compound & symmetry & theory & lowest optical phonon at the zone centre (negative if imaginary) [cm⁻¹] \\
\hline
HfNb2 & P-3m1 & DFT (PBEsol) & 34.32 \\